Calculated properties

When the (0001) facet of trigonal Te (10.0 Å film) is calculated with SevenNet-l3i5 (machine-learned potential), the γ_surf is 0.20 J/m^2.
When the (010) facet of vanadium tantalum oxide (VTaO4) (Cmmm) (6.7 Å film) is calculated with DFT-PBEsol, the γ_surf is 0.54 J/m^2.
When the (001) surface of MoGe2 (Pnma) (12.8 Å film) is calculated with SevenNet-l3i5 (machine-learned potential), the γ_surf is 1.84 J/m^2.
When the (100) facet of titanium vanadium oxide (TiVO4) (Pmn2_1) (8.7 Å film) is calculated with DFT-PBE, the γ_surf is 0.96 J/m^2.
We ran DFT-PBE on the (010) facet of titanium oxide (TiO2) (Pnma) (3.8 Å film) and found that its γ_surf is 0.30 J/m^2. Measurements on TiO2 (rutile, P42/mnm) find a mean surface energy of 2.2 J/m² (anhydrous surface).
We ran AM05 on the (010) facet of titanium palladium silicide (TiPdSi2) (Pmc2_1) (4.8 Å film) (remark: doubtful: it includes the strain energy of another functional's geometry) and found that its γ_surf is 1.51 J/m^2.
When the (110) facet of Ru-Pt-Ni-Al compound Ru2PtNi2Al5 (P4/mmm) (4.3 Å film) is calculated with PET-OMat-S (machine-learned potential), the γ_surf is 1.71 J/m^2.
We ran RPBE+D3 on the (10-10) facet of wurtzite InP (P6_3mc) (14.2 Å film) (remark: doubtful: it includes the strain energy of another functional's geometry) and found that its γ_surf is 0.66 J/m^2. In experiments on InP (F-43m), the surface energy is 0.86 J/m² (single crystal, (110) face, indentation bend fracture).